When the neutral As vacancy in La2AsSe (space group R-3m) (simulation box of 28 atoms) is calculated with r2SCAN, the average outward breathing displacement of the defect's nearest neighbours is 0.059 Å and the largest displacement of a host atom is 0.059 Å.
We ran PBEsol on a neutral Fe vacancy (site 2 of 2) in Rb4Fe2S5 (space group P-1) (44-atom cell) (remark: not the ground state) and found that its average outward breathing displacement of the defect's nearest neighbours is -0.038 Å and its largest displacement of a host atom is 1.105 Å.
When a neutral Cu vacancy in Ag2CuAl (space group P2/m) (32-atom cell) is calculated with r2SCAN, the average outward breathing displacement of the defect's nearest neighbours is 0.011 Å and the largest displacement of a host atom is 0.166 Å.
We ran r2SCAN on the neutral Ge vacancy (site 2 of 7) in SnGe11 (space group Pmm2) (simulation box of 24 atoms) and found that its average outward breathing displacement of the defect's nearest neighbours is -0.429 Å and its largest displacement of a host atom is 1.405 Å.
We ran r2SCAN on the neutral Hf vacancy (site 2 of 2) in MgHf4Zr5 (space group P4/mmm) (simulation box of 40 atoms) and found that its average outward breathing displacement of the defect's nearest neighbours is -0.024 Å and its largest displacement of a host atom is 0.105 Å.
We ran r2SCAN on the neutral Ga vacancy (5-fold site) in La2Pt4NiGa3 (space group P-4m2) (simulation box of 30 atoms) and found that its average outward breathing displacement of the defect's nearest neighbours is -0.016 Å and its largest displacement of a host atom is 0.443 Å.
We ran r2SCAN on the neutral vanadium vacancy in VIrCoGa (space group F-43m) (simulation box of 32 atoms) and found that its average outward breathing displacement of the defect's nearest neighbours is 0.062 Å and its largest displacement of a host atom is 0.088 Å.
We ran r2SCAN on the neutral Sb vacancy in LaPtSbO6 (space group P312) (simulation box of 54 atoms) and found that its average outward breathing displacement of the defect's nearest neighbours is 0.272 Å and its largest displacement of a host atom is 0.299 Å.
When the neutral Si vacancy (site 2 of 2) in Si2GeN4 (space group P21/m) (simulation box of 28 atoms) is calculated with r2SCAN, the average outward breathing displacement of the defect's nearest neighbours is 0.125 Å and the largest displacement of a host atom is 0.165 Å.
We ran r2SCAN on the neutral Pd vacancy in MgZrPd2 (space group P4/mmm) (simulation box of 32 atoms) and found that its average outward breathing displacement of the defect's nearest neighbours is -0.018 Å and its largest displacement of a host atom is 0.127 Å.
We ran r2SCAN on the neutral N vacancy (site 7 of 8) in InGa6AlN8 (space group P3m1) (simulation box of 48 atoms) and found that its average outward breathing displacement of the defect's nearest neighbours is -0.042 Å and its largest displacement of a host atom is 0.088 Å.
We ran r2SCAN on a neutral Ge-on-Mg antisite in Mg3NiIn3Ge2 (space group P31m) (simulation box of 27 atoms) and found that its average outward breathing displacement of the defect's nearest neighbours is -0.001 Å and its largest displacement of a host atom is 0.102 Å.
When a neutral S vacancy (site 1 of 4) in Hf4TiS4Se6 (space group P3m1) (45-atom cell) is calculated with r2SCAN+D3(BJ), the average outward breathing displacement of the defect's nearest neighbours is 0.289 Å and the largest displacement of a host atom is 0.312 Å.
When a neutral Hf-on-Pt antisite (site 1 of 3) in Ca2HfPt4Ga3 (space group P-4m2) (simulation box of 30 atoms) is calculated with r2SCAN, the average outward breathing displacement of the defect's nearest neighbours is 0.162 Å and the largest displacement of a host atom is 0.183 Å.
When the neutral O vacancy (next to 1 Al and 2 Ga) in In2GaAlO6 (space group P1) (simulation box of 30 atoms) is calculated with r2SCAN, the average outward breathing displacement of the defect's nearest neighbours is -0.048 Å and the largest displacement of a host atom is 0.261 Å.
When a neutral Ba vacancy in BaPtZn4 (space group Pmma) (24-atom cell) is calculated with r2SCAN, the average outward breathing displacement of the defect's nearest neighbours is -0.206 Å and the largest displacement of a host atom is 0.559 Å.